DFT-PBEsol run on grain-boundary diffusion of Cl in the Σ9 (221)[1-10] symmetric tilt boundary of bcc Mo (remark: the same calculation in r2SCAN missed its lab check) finished: energy of substitutional Cl above the most favourable Cl configuration there = 0.16 eV, energy of the Cl_Mo–V_Mo pair relative to the most stable Cl state there = 0.15 eV, excess energy of interstitial or interstitialcy Cl over the most favorable Cl state there = 0.00 eV